Crystal  Space group  Case  Functional  Decomposition energy after filling with hydrogen (negative if stable) [meV atom⁻¹]
Ni4YSi  Cmmm  element: H  the filling of voids (r2SCAN), in part estimated by learned potentials  50